Calculated properties

Task: estimate the r²SCAN+rVV10 result for LiPd7 [Fm-3m] (remark: doubtful).
Answer: density of states within about 0.4 eV of the Fermi energy 1.112 states/eV per atom